* NaVTeO6 (space group P-31c): r²SCAN bulk elastic modulus 67 GPa
* Cr7Se8 (space group C2/m): r²SCAN elongation of the Wulff shape 1.03, degree of flatness of the equilibrium particle shape 1.03, largest {hkl} Wulff area fraction 32 %, area-averaged γ of the equilibrium crystal shape (ECS) 0.57 J/m2, ΔEf (5 nm particle) -0.670 eV/atom
* CuHgInTe3 (space group Cm): HSE06+D3 formation enthalpy -0.28 eV/atom
* MgIr2B2 (space group Fddd): r²SCAN mean atomic volume 13.7 Å3/atom
* GdH2 (space group Fm-3m), interstitial He: r²SCAN (remark: in a cell of 18 atoms) He–host binding energy for a single guest atom -1.30 eV, lattice volume expansion due to a single helium interstitial 4.6 Å3
* YGaS3 (space group Ama2): r2SCAN+rVV10 formation energy E_f of the most favorable swap defect between two different elements 1.25 eV
* LaCoAsH (space group P4/nmm): r²SCAN magnetization M 0.00 μB per atom
* Cu2MoO4 (space group C2/c): r2SCAN+rVV10 theoretical density 5.67 g/cm^3, energy above the convex hull of competing phases 30 meV atom⁻¹, cohesive energy per atom 5.08 eV/atom
* tetragonal silicon disulfide, Mo_Si: r2SCAN, against HSE06's band edges position of the defect's donor level below E_CBM 2.63 eV, acceptor level above the VBM 2.97 eV, depth of the deepest CTL from the closest band edge 1.57 eV
* AgV4O10 (space group Cm): r²SCAN mean atomic volume 12.4 Å3/atom
* SnGeO4 (space group Cmmm): HSE calculated Eg^dir 2.63 eV, calculated SOC-corrected band gap 2.63 eV
* CdZnTeSe (space group R3m): HSE calculated band gap 0.81 eV
* HgGa4As4Se (space group R3m), (11-20) slab: r2SCAN+rVV10 ionization potential (IP) 5.33 eV
* ScNiCu (space group Imma), (112) surface, no spin: r²SCAN specific surface energy 1.90 J/m2
* FeNb4Se8 (space group P6_3/mmc): r²SCAN theoretical density 6.49 g/cm^3, energy above the convex hull of competing phases -10 meV atom⁻¹, cohesive energy per atom 4.85 eV/atom, D(EF) 0.41 per eV per atom
* Cu8Si3CS12 (space group P1): B3LYP formation enthalpy -0.43 eV/atom
* CaHfIr2 (space group P4/mmm), (0 0 1) slab: GGA-PBEsol workfunction 1.99 eV
* Zn2GeSiAs4 (space group I-4): HSE calculated Eg^dir 1.52 eV, calculated SOC-corrected band gap 1.33 eV
* tetragonal calcium titanate perovskite: r²SCAN formation enthalpy -3.44 eV/atom; vs lab value: CaTiO3 (α): formation enthalpy = -1658.5 kJ/mol (298 K)
* Cu2CdGeTe2Se2 (space group C2): r2SCAN+rVV10 degree of flatness of the equilibrium particle shape 1.154, largest {hkl} Wulff area fraction 19 %, area-averaged γ of the equilibrium crystal shape (ECS) 0.52 J/m2
* LaAg4In3(SeO4)8 (space group C2/m): r²SCAN formation enthalpy -0.99 eV/atom
* double perovskite Gd2MgIrO6, He_i: r²SCAN (remark: in a cell of 20 atoms) He–host binding energy for a single guest atom -1.85 eV, lattice volume expansion due to a single helium interstitial 3.7 Å3
* full-Heusler Ni2TiIn, (1 1 0) slab, no spin: r²SCAN specific surface energy 1.65 J/m2
* TaGa (space group Cmcm), (0 1 0) slab: r²SCAN workfunction 4.77 eV
* Al4GeO8 (space group C2/m): DD-RSH-CAM with spin-orbit coupling calculated minimum direct energy gap less the fundamental gap with the dielectric-dependent range-separated hybrid DD-RSH-CAM 0.06 eV
* Mg5Zn6 (space group P3m1), (0001) surface: r²SCAN specific surface energy 0.74 J/m2
* Hg2ZnSe3 (space group Cc): r2SCAN+rVV10 modulus of elasticity in shear 17 GPa, Young's modulus 47 GPa
* chalcopyrite lithium aluminum telluride, (1 1 0) slab: r2SCAN+rVV10 depth of the conduction band minimum below the vacuum level in semilocal DFT 3.32 eV, depth of the valence band maximum below the vacuum level in semilocal DFT 5.85 eV
* CoAl6Ge2 (space group P-62m): r²SCAN elongation of the Wulff shape 1.33, degree of flatness of the equilibrium particle shape 1, largest {hkl} Wulff area fraction 52 %, area-averaged γ of the equilibrium crystal shape (ECS) 0.87 J/m2, ΔEf (5 nm particle) 0.003 eV/atom, Wulff shape sphericity Ψ 0.93
* pyrochlore cadmium pyrotantalate: G0W0 from r2SCAN calculated G₀W₀ gap 3.84 eV; vs lab value: band gap = 3.35 eV
* Bi24HfSb7Se48 (space group Cm): r2SCAN+rVV10 theoretical density 6.95 g/cm^3, energy above the convex hull of competing phases 45 meV atom⁻¹, cohesive energy per atom 3.12 eV/atom, D(EF) 0.06 per eV per atom
* ScP5 (space group P21/m): r²SCAN energy separation to the next band at the valence band maximum 0.02 eV